DFT results

Crystal, Symmetry, System, Functional, Remark, Result
ZnGaInO4, P2/m, "Al-on-Ga substitution complexed with the O vacancy, no cation disorder, O site with first shell of 1 Ga + 3 In at mean distance 2.15 Å, net spin moment 0 μB in charge state +2 and 1 μB in charge state +1", HSE06 + one-dimensional multiphonon theory, "one charge is never the lowest (negative U); the pair isn't bound at some charges; from an extrapolated curve; such values missed their lab check badly, and real capture can be far faster", "σn (direct multiphonon, 150 K, q = +2) 1.4e-14 cm²"
zincblende ZnS, -, "S vacancy, net magnetization 1 μB (q = +1), 0 μB (q = 0)", HSE06 + one-dimensional multiphonon theory, "one charge is never the lowest (negative U); one vibration describes it poorly; other routes probably dominate; such values missed their lab check badly, and real capture can be far faster", "direct non-radiative multiphonon capture cross-section for holes at 150 K, defect initially in charge state 0 4.5e-15 cm²; direct non-radiative multiphonon capture cross-section for holes at 450 K, defect initially in charge state 0 1.6e-15 cm²; hole capture coefficient Cp at room temperature by direct multiphonon capture, initial charge state 0 2.7e-08 cm³/s; local Arrhenius activation energy of the cross-section for capturing a hole at charge 0, near 300 K -0.02 eV"